At the DFT-r2SCAN level, an O atom (bonded to 4 Zn; 3.20 Å from the defect) at an O vacancy holding two H (charge +2; as one H on metal and a hydroxyl; the missing O was bonded to 4 Zn; nearest metals Zn at 1.9 Å, Zn at 1.9 Å, Zn at 2.3 Å, Zn at 2.9 Å and Zn at 3.1 Å) in a-GaZnO (Ga:Zn = 1:5) (remark: such values missed their lab check; a learned potential made the glass) shows a ¹⁷O quadrupole coupling constant (C_Q) of 2.04 MHz and an EFG asymmetry parameter η of 0.29.
At the DFT-r2SCAN level, an O atom (bonded to 4 In; to 3 In and 1 Ga without the defect; 2.52 Å from the defect) at interstitial H (charge -1; as H on metal; nearest metals Ga at 1.6 Å, In at 2.0 Å, In at 3.1 Å, In at 3.3 Å and In at 3.4 Å) in amorphous In-Ga-Zn-O (In:Ga:Zn = 4:1:1) (remark: such values missed their lab check; a learned potential made the glass; usually not the lowest form at this charge; includes a lasting rearrangement of the glass) shows a ¹⁷O quadrupole coupling constant (C_Q) of -1.47 MHz and an EFG asymmetry parameter η of 0.79.